Task: estimate the r2SCAN meta-GGA result for mercury incorporated on the antimony sublattice (Hg_{Sb}) (3-fold site) in stibnite Sb2S3 (1 in 16) (remark: doubtful: the moment doesn't fit the electron count, so bands are partly filled on this k-mesh).
Answer: net spin moment of the cell 0.805 μB and largest spin moment on one atom 0.104 μB

Task: estimate the PBEsol+SOC result for a neutral Ga vacancy in BaGa2B2O7 (Cmcm) (24-atom cell).
Answer: net spin moment of the cell 2.998 μB, largest spin moment on one atom 0.587 μB and largest orbital moment on one atom, in size 0.003 μB

Q: What does BEEF-vdW give for a neutral S vacancy (next to 1 Mn) in MnTe2S6 (C2/m) (27-atom cell)?
A: The net spin moment of the cell is 8.999 μB and the largest spin moment on one atom is 3.488 μB.

Q: What does TASK give for tin incorporated on the gallium sublattice (Sn_{Ga}) in monoclinic AuGaS2 (Cc) (1 in 8)?
A: The net spin moment of the cell is 0.989 μB and the largest spin moment on one atom is 0.204 μB.

Q: What does r2SCAN meta-GGA give for fluorine incorporated on the oxygen sublattice (F_{O}) (3-fold site) in orthorhombic NiZnGeO4 (Cmcm) (4.17% F) (remark: not the ground state; doubtful: the moment doesn't fit the electron count, so bands are partly filled on this k-mesh)?
A: The net spin moment of the cell is 11.52 μB and the largest spin moment on one atom is 1.683 μB.

Q: What does r2SCAN meta-GGA give for a neutral fluorine interstitial defect (F_{i}) in monoclinic K2Li3Br5 (C2/m) (30-atom cell)?
A: The net spin moment of the cell is 1 μB and the largest spin moment on one atom is 0.337 μB.

Task: estimate the GGA-PBEsol result for niobium incorporated on the silicon sublattice (Nb_{Si}) (site 2 of 4) in triclinic SiO2 (P1) (25% Nb).
Answer: net spin moment of the cell 1 μB

Task: estimate the AM05 result for Sb substituting for S in Cu2InBS4 (I-4) (1 in 20).
Answer: net spin moment of the cell 0.994 μB and largest spin moment on one atom 0.161 μB

Q: What does DFT-LDA give for a neutral zinc-site vacancy (V_{Zn}) in trigonal SrZn2F6 (P-31m) (27-atom cell)?
A: The net spin moment of the cell is 2 μB and the largest spin moment on one atom is 0.172 μB.

Task: estimate the r2SCAN meta-GGA result for lutetium incorporated on the tungsten sublattice (Lu_{W}) (6-fold site) in α-La2W2O9 (1 in 4).
Answer: net spin moment of the cell 3 μB and largest spin moment on one atom 0.782 μB

Task: estimate the SOGGA result for N substituting for O (site 1 of 2) in Ca2VO3 (Immm) (1 in 24).
Answer: net spin moment of the cell 1 μB and largest spin moment on one atom 2.356 μB

Q: What does GGA-PBEsol give for a neutral hydrogen interstitial defect (H_{i}) in rhombohedral KCrSeTe (R3m) (28-atom cell)?
A: The net spin moment of the cell is 20 μB and the largest spin moment on one atom is 2.999 μB.

Task: estimate the r2SCAN+D3(BJ) result for antimony incorporated on the tellurium sublattice (Sb_{Te}) in rhombohedral Mg2TeCl2 (R-3m) (14.3% Sb) (remark: doubtful: the moment doesn't fit the electron count, so bands are partly filled on this k-mesh).
Answer: net spin moment of the cell 0.556 μB and largest spin moment on one atom 0.139 μB

Q: What does GGA-PBEsol give for a neutral manganese-site vacancy (V_{Mn}) in tetragonal Cs3MnH5 (I4/mcm) (36-atom cell)?
A: The net spin moment of the cell is 13.02 μB and the largest spin moment on one atom is 3.410 μB.

Q: What does r2SCAN meta-GGA give for cadmium incorporated on the germanium sublattice (Cd_{Ge}) in orthorhombic MgGeN2 (1 in 8)?
A: The net spin moment of the cell is 2 μB and the largest spin moment on one atom is 0.399 μB.

Q: What does GGA-PBEsol give for a neutral lanthanum-site vacancy (V_{La}) in triclinic La2ScFeO6 (P-1) (30-atom cell) (remark: not the ground state; doubtful)?
A: The net spin moment of the cell is 10 μB and the largest spin moment on one atom is 3.841 μB.

Q: What does r2SCAN meta-GGA give for a neutral H vacancy in Sc2CrH6 (Fm-3m) (36-atom cell)?
A: The net spin moment of the cell is 1 μB.

Q: What does GGA-PBEsol give for P substituting for O (site 1 of 4) in CsB2TaO6 (Pmn21) (1 in 24)?
A: The net spin moment of the cell is 1 μB and the largest spin moment on one atom is 0.476 μB.

Q: What does vdW-DF2 give for aluminum incorporated on the platinum sublattice (Al_{Pt}) (next to 6 S) in a sheet of Pt3SeS5 (1 in 9)?
A: The net spin moment of the cell is 1 μB and the largest spin moment on one atom is 0.123 μB.

Q: What does HSE06 hybrid DFT give for Al substituting for Mg in MgO2 (Pa-3) (1 in 16)?
A: The net spin moment of the cell is 1 μB and the largest spin moment on one atom is 0.067 μB.

Task: estimate the r2SCAN meta-GGA result for a neutral iron-site vacancy (V_{Fe}) in tetragonal Mn2FeSi (I4/mmm) (32-atom cell) (remark: doubtful: the cells may differ in a second way, such as a distortion that only some of them made, so their differences needn't come from the stated change).
Answer: net spin moment of the cell 62.72 μB

Q: What does r2SCAN meta-GGA give for arsenic incorporated on the oxygen sublattice (As_{O}) (6-fold site) in orthorhombic KNbO3 (1 in 18)?
A: The net spin moment of the cell is 1 μB and the largest spin moment on one atom is 0.433 μB.

Q: What does r2SCAN meta-GGA give for bromine incorporated on the sulfur sublattice (Br_{S}) (next to 1 Pb, 3 Rb and 2 Th) in monoclinic Rb2ThPbS4 (P2/m) (12.5% Br)?
A: The net spin moment of the cell is 1 μB and the largest spin moment on one atom is 0.202 μB.

Q: What does GGA-PBEsol give for Ru substituting for P in Ag3PSe4 (Pmn21) (1 in 4) (remark: doubtful: the moment doesn't fit the electron count, so bands are partly filled on this k-mesh)?
A: The net spin moment of the cell is 0.852 μB and the largest spin moment on one atom is 0.283 μB.

Q: What does TASK give for magnesium incorporated on the vanadium sublattice (Mg_{V}) in rhombohedral TiVO3 (R3c) (1 in 8)?
A: The net spin moment of the cell is 3 μB and the largest spin moment on one atom is 2.341 μB.

Task: estimate the vdW-DF result for lead incorporated on the aluminum sublattice (Pb_{Al}) in tetragonal LiCd2AlSe4 (I-4) (1 in 5).
Answer: net spin moment of the cell 0.928 μB and largest spin moment on one atom 0.170 μB

Task: estimate the r2SCAN meta-GGA result for rhenium incorporated on the bismuth sublattice (Re_{Bi}) in tetragonal Bi2O2Se (I4/mmm) (1 in 18).
Answer: net spin moment of the cell 2 μB

Q: What does HSE06 hybrid DFT give for a neutral uranium-site vacancy (V_{U}) in cubic UCu5 (F-43m) (24-atom cell) (remark: doubtful: the cells may be in different spin or electronic states, so their differences needn't come from the stated change)?
A: The net spin moment of the cell is 6.532 μB.

Task: estimate the TM result for a neutral lithium interstitial defect (Li_{i}) in cubic LaOH (F-43m) (24-atom cell) (remark: doubtful).
Answer: net spin moment of the cell 0.980 μB

Q: What does rMGGAC give for tellurium incorporated on the iodine sublattice (Te_{I}) in triclinic HfBr2I2 (P-1) (1 in 12)?
A: The net spin moment of the cell is 1.011 μB and the largest spin moment on one atom is 0.456 μB.

Task: estimate the r2SCAN meta-GGA result for arsenic incorporated on the sulfur sublattice (As_{S}) in rhombohedral NaIrS2 (R-3m) (1 in 26).
Answer: net spin moment of the cell 1 μB and largest spin moment on one atom 0.144 μB

Q: What does r2SCAN meta-GGA give for a neutral oxygen-site vacancy (V_{O}) in cubic Ba2LaFeO6 (Fm-3m) (30-atom cell) (remark: not the ground state)?
A: The net spin moment of the cell is 9 μB and the largest spin moment on one atom is 3.114 μB.